{"compound": "elementary step cyclo[CCHCHCHCH]_ads → CHCHCHCHC_ads at the Al/Ni-terminated NiAl(110) surface", "method": "harmonic transition-state theory on optB88-vdW//rev-vdW-DF2", "remark": "the same calculation in rev-vdW-DF2 missed its lab check on barriers", "log10 k_fwd (s⁻¹) at 200 °C": 0.7, "log10 k_fwd (s⁻¹) at 300 °C": 2.8, "log10 k_fwd (s⁻¹) at 400 °C": 4.3, "log₁₀ of the backward rate constant kb (s⁻¹) at 300 °C": 4.6}